Computed values

Q: What does optPBE-vdW give for KAuGe2 in P4/mmm (remark: doubtful: the gap is so narrow that the bands may be inverted)?
A: The effective mass of electrons is 0.44 mₑ.

Task: estimate the SevenNet-0 (machine-learned potential) result for Mn3PdPt2Ni6 in C2/m.
Answer: average volume per atom 12.5 Å^3/atom